crystal & case & method & remark & result \\
\hline
a single Cu adatom on Ag(110) & - & r²SCAN+rVV10 & this method missed its lab check on barriers & lowest hopping diffusion barrier 0.273 eV; ΔE_hop, second easiest direction 1.256 eV; adatom–surface atom exchange barrier, Eex 0.287 eV \\
sapphire (aluminium oxide) & Zn_{Al}–Zr_{Al} complex, charge -1, spin 1/2, about C1 symmetry, nucleus: O with 3 Al at 1.81 to 1.94 Å and 1 Zr at 2.10 Å, 2.1 Å from the atom with the most spin & DD-PBE0 on HSE06 geometries & - & a_iso(¹⁷O) 0.44 MHz; A_dip(¹⁷O) (A∥ = A_iso + 2A_dip) -5.54 MHz; CQ(¹⁷O) 2.28 MHz; net unpaired spin inside the atomic Voronoi polyhedron 0.063 electrons \\
SiO2(101) (α-cristobalite, 4.9 single silanols/nm²) & band of the rock of CH3 bonded to C (the 2nd highest in wavenumber of 5 such; 2 modes per cell) at the reacting site after the step O-HfCl3* + tBuOH → O-HfCl2(OtBu)* + HCl (earlier: HfCl4 binds at O-H and loses Cl as HCl), cell area 1.6 nm² & r²SCAN+rVV10 & the product may have lower forms & relative contribution of the named vibration to the band 70 % \\
dissociation step *Ru(CO)4 → *Ru(CO)3 + *CO on H/Ru(0001) with 9.8 H atoms per nm² already on the surface & surface cell area 1.02 nm² & r²SCAN+rVV10//rev-vdW-DF2 & the same calculation in rev-vdW-DF2 missed its lab check on clean surfaces' barriers; the clean surface's value is doubtful & ΔΔE_TS (covered − clean, each vs. gas phase) 0.68 eV \\
elemental silicon (Si) & Sr_{Si}, defect charge +1, 1 unpaired spin, with off-site relaxation of Sr & DFT (PBEsol) & rough, as its spin state depends on the k-points; rough, as it relaxed to another structure than r2SCAN's; that move may be an artifact of one k-point & shortest Sr–Si distance among the neighbors of Sr and of its initial site 3.00 Å; distance r(Sr–Si) to the 2nd nearest of the Si atoms adjacent to Sr or to its site before relaxation 3.04 Å; strontium–silicon separation for the 3rd to 4th closest Si atoms in the combined coordination environment of Sr and its starting site 3.06 Å; Sr–Si distance (5th to 6th nearest Si among the neighbors of Sr and of its initial site) 3.19 Å \\
Nb2O5 in non-crystalline form & reaction Nb-O + H2S → Nb-SH + H-O of one molecule with one Nb-O bond, one typical bond, r = 1.94 Å, θ(Nb–O–Nb) = 166°, nearest neighbors of attacked Nb: 7 O, of leaving O: 2 Nb & r²SCAN+rVV10 & barely checked against measurements; a learned potential made the glass; other bonds change too; probably about 0.2 eV too low, to judge by coupled cluster on molecules; the search is unsure in glasses with a metal; the attacked bond doesn't fully break & ETS (vs. free gas + empty glass) 0.72 eV; E_act with respect to the molecule's most favorable state next to the bond 0.32 eV \\
gas-phase reaction Hf(MeCp)2(CH3)2 + SiF(OH)(OSiH3)2 → Hf(OSiF(OSiH3)2)(MeCp)2(CH3) + CH4 & second reactant: a molecular model of a silanol beside a fluoride; surface modeled: silica & transition-state theory with Eckart tunneling on ωB97M-V//ωB97X-D3(BJ) & not checked against measurements; overstated, as the saddle lies below the reactants & log10 of the ratio of reaction rate to collision rate at 100 °C in the high-pressure limit -9.1; log10 of the ratio of reaction rate to collision rate at 200 °C in the high-pressure limit -9.0; log10 of the ratio of reaction rate to collision rate at 300 °C in the high-pressure limit -8.9; log10 of the ratio of reaction rate to collision rate at 400 °C in the high-pressure limit -8.9 \\
amorphous As2Se3 & reaction Se-Se + H2 → Se-H + H-Se of one molecule with one Se-Se bond, at the bond with the lowest transition state found & r²SCAN on r²SCAN+rVV10 geometries & barely checked against measurements; a learned potential made the glass; probably about 0.2 eV too low, to judge by coupled cluster on molecules & E_act with respect to the molecule's most favorable state next to the bond 1.27 eV \\